When Pd$_5$Sc$_6$ [Cmmm, No. 65] is calculated with r²SCAN, the N(E$_F$) is 0.57 per eV per atom.
When F$_2$LiMn$_3$S$_4$ [P$\bar{3}$m1, No. 164] is calculated with r2SCAN+rVV10, the N(E$_F$) is 0.23 per eV per atom.
When MgPtZn3 [Cmcm] is calculated with r²SCAN, the N(E$_F$) is 0.29 per eV per atom.
We ran r²SCAN on PS$_3$Sc$_4$ [I4/mmm, No. 139] and found that its N(E$_F$) is 0.40 per eV per atom.
We ran r²SCAN on GaHf$_2$Zn$_2$ [C2/m, No. 12] and found that its N(E$_F$) is 0.36 per eV per atom.
When FeGe$_4$Y$_2$ [Amm2, No. 38] is calculated with r²SCAN, the N(E$_F$) is 0.39 per eV per atom.
When ordered Sr$_{0.5}$Ca$_{0.5}$Au [Amm2, No. 38] is calculated with r²SCAN, the N(E$_F$) is 0.63 per eV per atom.
When Ni$_6$SrY$_{12}$ [Im$\bar{3}$, No. 204] is calculated with r²SCAN, the N(E$_F$) is 0.48 per eV per atom.
We ran r²SCAN on RhRu$_5$ [Cm, No. 8] and found that its N(E$_F$) is 0.82 per eV per atom.
When InS$_2$Zr [P$\bar{3}$m1, No. 164] is calculated with r²SCAN, the N(E$_F$) is 0.42 per eV per atom.
When Cu$_7$Mn [Fm$\bar{3}$m, No. 225] is calculated with r²SCAN, the N(E$_F$) is 0.33 per eV per atom.
When Mg3In2Sn3 [C2] is calculated with r²SCAN, the N(E$_F$) is 0.40 per eV per atom.
We ran r²SCAN on AsPtYb [P6$_3$/mmc, No. 194] and found that its N(E$_F$) is 1.39 per eV per atom.
We ran r²SCAN on Y3Cu8Zn3 [Immm] and found that its N(E$_F$) is 0.49 per eV per atom.
When MnCoAs [P-62m] is calculated with r²SCAN, the N(E$_F$) is 0.47 per eV per atom.
We ran r²SCAN on BaGa$_2$Pd$_2$ [I4/mmm, No. 139] and found that its N(E$_F$) is 0.52 per eV per atom.
When AuHf$_2$Zn$_6$ [P$\bar{3}$m1, No. 164] is calculated with r²SCAN, the N(E$_F$) is 0.54 per eV per atom.
When Y4Mg3Pd [P4/mmm] is calculated with r²SCAN, the N(E$_F$) is 0.71 per eV per atom.
We ran r²SCAN on Ag$_5$Sr$_6$ [Immm, No. 71] and found that its N(E$_F$) is 0.85 per eV per atom.
We ran r2SCAN+rVV10 on Cs5PtBi2 [R-3m] and found that its N(E$_F$) is 0.49 per eV per atom.
We ran r²SCAN on BaMg$_2$Sn$_2$ [P4/nmm, No. 129] and found that its N(E$_F$) is 0.22 per eV per atom.
We ran r²SCAN on AgAlZn$_4$ [C2/c, No. 15] and found that its N(E$_F$) is 0.21 per eV per atom.
We ran r²SCAN on CuPdScSi$_2$ [I$\bar{4}$m2, No. 119] and found that its N(E$_F$) is 0.31 per eV per atom.
When Cu2S [Imm2] is calculated with r²SCAN, the N(E$_F$) is 0.005 per eV per atom.
When Ba$_2$IN$_2$ [C2/c, No. 15] is calculated with r2SCAN+rVV10, the N(E$_F$) is 0.34 per eV per atom.
We ran r²SCAN on BaIrO3 [R-3m] and found that its N(E$_F$) is 0.39 per eV per atom.
When Ba7Pt5 [C2/m] is calculated with r²SCAN, the N(E$_F$) is 0.49 per eV per atom.
When In$_3$Mg$_{12}$Pd [P4/mmm, No. 123] is calculated with r²SCAN, the N(E$_F$) is 0.38 per eV per atom.
We ran r²SCAN on disilver sulfide [P2$_1$2$_1$2$_1$, No. 19] and found that its N(E$_F$) is 0.017 per eV per atom.
We ran r²SCAN on Au$_3$Ti$_4$W [P4/mmm, No. 123] and found that its N(E$_F$) is 0.88 per eV per atom.
When Ni2ZnSi [Fm-3m] is calculated with r²SCAN, the N(E$_F$) is 0.40 per eV per atom.
When Ge$_3$RuV$_{12}$ [Pmmm, No. 47] is calculated with r²SCAN, the N(E$_F$) is 0.91 per eV per atom.